DFT results

Compound & Space group & Case & Method & Remark & Result \\
\hline
monoclinic ZrO$_{2}$ & - & N$_{O}$-Cl$_{O}$ complex, charge -1, spin 1/2, on the O site with 4 Zr at a mean 2.21 Å and the O site with 3 Zr at a mean 2.09 Å, about C1 symmetry, nucleus: Zr with 7 O at 2.04 to 2.31 Å, 3.27 Å from the atom with the most spin & DD-PBE0 on HSE06 geometries & hardly checked against measurements for such a metal; much of the isotropic part may be the PAW potential's error; the isotropic part is numerically unsure by about 3 MHz; the orbital term is left out, and may be large; the isotropic part lacks core polarization & isotropic hyperfine parameter a for zirconium-91 4.50 MHz \\
sphalerite-type Zn$_{0.67}$Mg$_{0.33}$O with 4.17% Li occupancy of the cation sites and a compensating vacancy fraction of 2.08% on the O sites & - & zero stress, one Zn$_{30}$Mg$_{16}$Li$_{2}$O$_{47}$ special quasirandom structure (SQS) & PBEsol & not checked against measurements & a 4.558 Å \\
ZrSiO$_{4}$ & I4$_{1}$/amd, no. 141 & point defect B$_{i}$, minimum-energy geometry along the jump path & r2SCAN & a rival form or path lies close; not checked against measurements & defect relaxation volume in charge state -1 at E$_{F}$ = E$_{VBM}$ 14.1 Å³; relaxation volume in charge state -1 with the Fermi level at the conduction band minimum 9.7 Å³ \\
amorphous In-Ga-Zn-O (In:Ga:Zn = 3:2:1) & - & O atom (neighbours Ga at 1.86 Å (which has 4 O), In at 2.16 Å (5 O), In at 2.46 Å (6 O); 2.06 Å from the defect) at an O vacancy (charge +2; the missing O was bonded to 2 In and 1 Ga; nearest metals Ga at 2.1 Å, In at 2.4 Å, In at 2.4 Å, In at 3.5 Å and Ga at 3.7 Å), broadened by 1 eV, energy scale aligned to the experimental peak of ZnO & LAK with a full core hole on r²SCAN geometries & not checked against measurements; a learned potential made the glass & X-ray absorption cross-section σ at O K-edge peak 1 of 2 0.98 Mb; σ$_{abs}$ at O K-edge peak 2 of 2 0.40 Mb \\